Computed values

1. CaPbCdO₂ICl in Cm, monoclinic: HSE06 (remark: doubtful: it includes the strain energy of another functional's geometry) energy of mixing from CaPbCdO2Cl2 and CaPbCdO2I2 in the Cm structure -5.419 meV/atom